## monoclinic Cu2Hg4Al2Te3Se5 (No. 6)
PET-OMat-S (machine-learned potential) results
ΔHf: -0.33 eV per atom